Q: What does TASK give for N_O near the SiO2/Al0.25Ga0.75N polar-face interfaces (1.1 Å into a-SiO2 from interface 1, where SiO2 meets the metal-polar (0001) face of Al0.25Ga0.75N, neighbours: 1 Al, 1 Si) (remark: one site in one model; the same calculation in HSE06 missed its lab check)?
A: The (+2/+1) charge transition level above the VBM of Al0.25Ga0.75N is 0.18 eV, the (+1/0) charge transition level above the VBM of Al0.25Ga0.75N is 0.57 eV and the (0/-1) charge transition level above the VBM of Al0.25Ga0.75N is 2.27 eV.

Task: estimate the TASK result for interstitial H in the near-interface region of the Al2O3/Al0.25Ga0.75N(0001) system (4.6 Å from interface 2 into the amorphous Al2O3 layer, N-polar Al0.25Ga0.75N(000-1) in contact with a-Al2O3, +1 charge state bonded to 1 O, -1 charge state bonded to 2 Al) (remark: one site in one model; one charge is only metastable; its depth differs with its charge; the same calculation in HSE06 missed its lab check).
Answer: (+1/0) charge transition level above the VBM of Al0.25Ga0.75N 4.48 eV

Task: estimate the HSE06 result for the Cl-decorated V_N near the interface between Si3N4 and the polar Al0.25Ga0.75N surfaces (amorphous Si3N4 on Al0.25Ga0.75N(0001) (metal polarity), interface 1, 1.2 Å into the Si3N4) (remark: one site in one model; includes a wider rearrangement of the stack; this method missed its lab check).
Answer: (+2/0) charge transition level above the VBM of Al0.25Ga0.75N 3.08 eV